At the r2SCAN meta-GGA level, Na2AlWO5F [Imma] shows a density of 4.79 g/cm³, an energy above competing phases of 125 meV/atom and a cohesive energy of 5.47 eV/atom.
According to r2SCAN meta-GGA, Ge(CN2)2 [P-4n2] has a density of 2.20 g/cm³, an energy above competing phases of 266 meV/atom and a cohesive energy of 5.24 eV/atom.